Simulation summary

| crystal | space group | case | theory | calculated band gap [eV] |
|---|---|---|---|---|
| Ga2 Mg1 P4 Si1 | #121 | constrained to the MgGa₂SiAs₄ lattice | DD-r²SCANH | 1.97 |
| Cd1 Cu2 S1 Se3 Sn1 | #8 | - | hybrid DFT (HSE06) | 0.82 |